{"formula": "4H-carborundum", "sg": "#186", "case": "C_{i}–O_{i} pair, 4H polytype, charge 0, on the C site with 4 Si at 1.88 to 1.90 Å, atom: Si with 1 O at 1.66 Å and 3 C at 1.84 to 1.86 Å, 1.7 Å from the defect", "xc": "PBEsol ΔSCF on r2SCAN geometries", "remark": "such values missed their lab check; the frozen core may make Si's shifts 10 to 20% too large", "Si 2p core-level shift relative to the same site in the perfect crystal [eV]": 0.66, "Si 2p BE shift referenced to the mean over Si sites in the pristine host [eV]": 0.68}
{"formula": "Si4O5N2/Si(001)", "case": "Si atom (bonded to 4 O at 1.59 to 1.77 Å; 1.8 Å from the defect's centre; 4.2 Å into the amorphous Si4O5N2 from the interface) at an N vacancy (charge +1; 3.0 Å into the amorphous Si4O5N2 from the interface) in a stack", "xc": "r2SCAN ΔSCF on HSE06 geometries", "remark": "atoms' shifts narrowly missed their lab check; one small model of the interface; atoms move off their sites; the frozen core made Si's shifts 12% too large in test molecules; includes this model's interface dipole", "Si 2p binding energy shift with respect to the average in the interior of defect-free silicon [eV]": 5.17}